[r2SCAN meta-GGA] interstitial nitrogen at the (112)/[1-10] symmetric tilt boundary in θ-phase CuAl2, most stable interstitial site, one solute atom per 0.83 nm² (remark: not checked against measurements): segregation energy from an interstitial site in bulk CuAl2 (negative if bound) = 0.06 eV
[RPBE] interstitial N at the metastable form of the coincidence interface of Al-terminated θ-CuAl2(001) with Ta-terminated WC-type TaN(0001), one solute atom per 1.08 nm², matched at 3:15 surface cells, rotated by 15°, TaN strained by 0.1% and -3.7% (remark: not checked against measurements; an idealized interface, with no sites tried inside the TaN; the clean interface may be only metastable): segregation energy from an interstitial site in bulk CuAl2 (negative if bound) (most stable site) = -0.51 eV
[r2SCAN meta-GGA] interstitial B at the coincidence interface of Al-terminated θ-CuAl2(001) with O-terminated α-quartz SiO2(0001), one solute atom per 1.08 nm², matched at 3:5 surface cells, rotated by 15°, SiO2 strained by 3.5% and -0.4% (remark: not checked against measurements; an idealized interface, with no sites tried inside the SiO2; the partner has distorted): segregation energy from an interstitial site in bulk CuAl2 (negative if bound) (most stable site) = -0.84 eV